amorphous gallium zinc oxide with an atomic Ga:Zn ratio of 5:1, O atom (bonded to 3 Ga; 3.42 Å from the defect) at an O vacancy (charge +2; the missing O was bonded to 3 Ga; nearest metals Ga at 2.1 Å, Ga at 2.6 Å, Ga at 2.7 Å, Ga at 2.9 Å and Ga at 3.8 Å)
functional: LAK on r²SCAN geometries
remark: such values missed their lab check; a learned potential made the glass; includes a lasting rearrangement of the glass
¹⁷O quadrupolar coupling constant C_Q: 6.47 MHz

amorphous 3:2:1 indium-gallium-zinc oxide, O atom (bonded to 1 In, 1 Ga and 1 Zn; to 1 In, 1 Ga and 2 Zn without the defect; 2.78 Å from the defect) at an O vacancy holding one H (charge -1; as H on metal; the missing O was bonded to 1 In, 2 Ga and 1 Zn; nearest metals Ga at 1.8 Å, Ga at 2.2 Å, In at 2.5 Å, Ga at 3.0 Å and Zn at 3.2 Å)
functional: HSE06 on r²SCAN geometries
remark: such values missed their lab check; a learned potential made the glass; it may ionize in a larger cell; metals trap two of the electrons, and in HSE06 such forms are almost never as stable as charge +1; includes a lasting rearrangement of the glass
¹⁷O quadrupolar coupling constant C_Q: 4.31 MHz